Crystal	System	Functional	Remark	Enthalpy at 298 K relative to the separated reactants [kJ/mol]
the product complex of the gas-phase ligand exchange HfI4 + Ga(CH3)3 → Hf(CH3)I3 + Ga(CH3)2I	singlet	PBE0-D3(BJ)//ωB97X-D3(BJ)	not checked against measurements	-53.1
reactant complex of the gas-phase abstraction Ir(acac)(CO)2 + F → Ir(CH3C(O)CHC(CH2)O)(CO)2 + HF	doublet; acac: acetylacetonate	PW6B95-D3(BJ)//ωB97X-D3(BJ)	not checked against measurements	-200.6